Calculated properties

CH3CHO adsorbed on the Ru(0001) surface by rev-vdW-DF2 -> shortest bond from adsorbate C to surface Ru 2.15 Å, shortest bond from adsorbate O to surface Ru 2.14 Å, longest C-H bond length within the adsorbate 1.11 Å, C-C bond length within the adsorbate 1.51 Å, C-O bond length within the adsorbate 1.42 Å